DFT results

- V_Ga near the interface of an Al2O3 layer on the As-terminated In0.5Ga0.5As(001) surface, 2.4 Å into the In0.5Ga0.5As from interface 2, the lower As-terminated (001) face of In0.5Ga0.5As against Al2O3, at a site bonded to 4 As, Fermi level at the VBM of In0.5Ga0.5As, against α-Ga: HISS (remark: one site in one model; the defect moves or rebonds away from this site; a hybrid's energy for a metal is a doubtful reference; not checked against measurements) formation energy (q = +1) 1.39 eV, formation energy (q = 0) 2.70 eV
- interstitial H near the interface of HfO2 on GaN(0001), 1.2 Å into the GaN from interface 1, the Ga face, (0001), of GaN against HfO2, bonded to 1 N at charge +1, bonded to 1 Ga + 1 Hf at charge -1, Fermi level at the VBM of GaN, against H2 molecules: DFT-HSE06 (remark: one site in one model; its depth differs with its charge; not checked against measurements) formation energy (q = -1) 2.98 eV
- HfH(NH2)CpCl adsorbed on Hf/N-terminated HfN(100): rev-vdW-DF2 (remark: this method missed its lab check) formation energy w.r.t. Hf(s) + CH4(g) + HCl(g) + NH3(g) + H2(g) -0.90 eV
- Al(iPr-amd)(C2H5) adsorbed on Al/Cu-terminated θ-CuAl2(101), iPr-amd: N,N'-diisopropylacetamidinate: RPBE//rev-vdW-DF2 (remark: the same calculation in rev-vdW-DF2 missed its lab check) E_f (vs. Al(s), CH4(g), NH3(g), H2(g)) 9.34 eV